Simulation summary

1. orthorhombic Y$_{4}$PtS$_{3}$ (space group Cmmm): r2SCAN meta-GGA average Bader volume of Y 15.2 Å³, average Bader volume of Pt 33.5 Å³, average Bader volume of S 27.8 Å³
2. FePd5Au2 (space group I4/mmm): r2SCAN meta-GGA average Bader volume of Fe 11.1 Å³, average Bader volume of Pd 15.3 Å³, average Bader volume of Au 17.6 Å³
3. tetragonal CsAmCl$_{3}$ (space group P4/mbm): r2SCAN+rVV10 average Bader volume of Cs 40.4 Å³, average Bader volume of Am 22.9 Å³, average Bader volume of Cl 35.2 Å³
4. La8GaGe5 (space group I-4): r2SCAN meta-GGA average Bader volume of La 25.2 Å³, average Bader volume of Ga 35.1 Å³, average Bader volume of Ge 35.5 Å³
5. Y4Rh3Ga (space group Pmm2): r2SCAN meta-GGA average Bader volume of Y 16.3 Å³, average Bader volume of Rh 28.0 Å³, average Bader volume of Ga 25.0 Å³
6. rhombohedral SrZnAsBr (space group R$\bar{3}$m): r2SCAN+rVV10 average Bader volume of Sr 18.9 Å³, average Bader volume of Zn 15.9 Å³, average Bader volume of As 31.3 Å³, average Bader volume of Br 41.3 Å³
7. hexagonal Sr$_{2}$Cu$_{6}$P$_{3}$ (space group P$\bar{6}$2m): r2SCAN meta-GGA average Bader volume of Sr 18.5 Å³, average Bader volume of Cu 14.3 Å³, average Bader volume of P 23.8 Å³
8. monoclinic Sr$_{6}$Au$_{2}$N (space group P2$_{1}$/c): r2SCAN meta-GGA average Bader volume of Sr 26.5 Å³, average Bader volume of Au 61.4 Å³, average Bader volume of N 22.1 Å³
9. tetragonal FeAl$_{2}$S$_{4}$ (space group I$\bar{4}$2m): r2SCAN meta-GGA average Bader volume of Fe 13.3 Å³, average Bader volume of Al 5.3 Å³, average Bader volume of S 30.6 Å³
10. tetragonal SrYAg (space group I4mm): r2SCAN meta-GGA average Bader volume of Sr 24.5 Å³, average Bader volume of Y 32.4 Å³, average Bader volume of Ag 39.1 Å³
11. trigonal PdCuAl$_{3}$ (space group P3m1): r2SCAN meta-GGA average Bader volume of Pd 29.2 Å³, average Bader volume of Cu 21.1 Å³, average Bader volume of Al 8.7 Å³
12. In3ZrS6 (space group P21/m): r2SCAN meta-GGA average Bader volume of In 19.2 Å³, average Bader volume of Zr 12.9 Å³, average Bader volume of S 27.3 Å³
13. triclinic Ti$_{6}$CoN (space group P$\bar{1}$): r2SCAN meta-GGA average Bader volume of Ti 13.7 Å³, average Bader volume of Co 23.0 Å³, average Bader volume of N 11.1 Å³
14. orthorhombic CoNiP$_{2}$ (space group Pmc2$_{1}$): r2SCAN meta-GGA average Bader volume of Co 9.5 Å³, average Bader volume of Ni 9.7 Å³, average Bader volume of P 14.0 Å³
15. monoclinic FrRbCu$_{2}$Po$_{2}$ (space group Cm): r2SCAN+rVV10 average Bader volume of Fr 43.4 Å³, average Bader volume of Rb 32.2 Å³, average Bader volume of Cu 19.1 Å³, average Bader volume of Po 50.2 Å³
16. cubic NbMnCoRu (space group F$\bar{4}$3m): r2SCAN meta-GGA average Bader volume of Nb 13.2 Å³, average Bader volume of Mn 11.2 Å³, average Bader volume of Co 13.6 Å³, average Bader volume of Ru 18.5 Å³